Computed values

InGaZnO4 in the amorphous phase, O atom (bonded to 1 In, 1 Ga and 2 Zn; 3.43 Å from the defect) at interstitial H (charge -1; as H on metal; nearest metals Ga at 1.6 Å, In at 2.1 Å, In at 2.7 Å, Zn at 3.3 Å and In at 3.4 Å); HSE06 on r2SCAN geometries (remark: such values missed their lab check; a learned potential made the glass; usually not the lowest form at this charge); quadrupole coupling C_Q of ¹⁷O: -3.38 MHz